When a neutral Pd self-interstitial (Pd_i) in Hf2 Pd1 (Fd-3m, no. 227) (24-atom simulation cell, Hf-rich chemical potentials) is calculated with vdW-DF (remark: doubtful: it includes the strain energy of another functional's geometry), the energy of formation is 1.74 eV. When Co1 Fe1 Mn1 Ni1 (I-4m2, no. 119) is calculated with r²SCAN, the near-Fermi-level density of states (DOS, window half-width ≈ 0.4 eV) is 0.958 states/eV per atom, the spin polarisation of the electronic states near the Fermi level is -42.68 % and the maximum local spin moment is 3.272 Bohr magnetons. We ran PET-OMat-S (machine-learned potential) on Cu6 Mn1 Ni6 Sc3 (R3, no. 146) and found that its bulk elastic modulus is 116 GPa. We ran r²SCAN+SOC on the (1 0 0) surface plane of Pt2 Si1 Y1 (Pnma, no. 62) (slab thickness = 7.3 Å) and found that its calculated E_gap is 0.00 eV. When a neutral Cs monovacancy (V_Cs) in CsH6AsC2Se2 (C2/c, no. 15) (cell size N_atoms = 48) is calculated with DD-RSH-CAM (remark: doubtful: the k-mesh, or the interpolation on it, may be too coarse), the calculated widest gap in the density of states around EF is 3.250 eV, the calculated HOMO-LUMO energy gap ΔEHL is 0.584 eV and the maximum local spin moment is 0.276 Bohr magnetons. We ran r²SCAN on the (11-20) surface of CoNiCu4 (P3m1) (6.2 Å film) and found that its magnetic moment is 0.44 μB/atom. When Ru1 Te3 V1 (R-3, no. 148) is calculated with r²SCAN, the ΔHf is -0.35 eV atom⁻¹. We ran r²SCAN on S substituting for Se in Y2TeSe (P63/mmc) (1 in 8) and found that its near-Fermi-level density of states (DOS, window half-width ≈ 0.4 eV) is 0.350 states/eV per atom.